DFT results

Formula	Symmetry	Method	Mean lattice thermal conductivity at 300 K [W/(m K)]	Lattice thermal conductivity across the c axis at 300 K [W/(m K)]	Lattice thermal conductivity along the c axis at 300 K [W/(m K)]	Mean lattice thermal conductivity at 300 K with a single isotope of each element [W/(m K)]
tetragonal AlIn5N6	No. 115	PET-OMat-S (machine-learned potential)	54.54	61.47	40.69	54.94
trigonal Cd3Se2Te	No. 156	PET-OMat-S (machine-learned potential)	4.435	4.494	4.316	4.494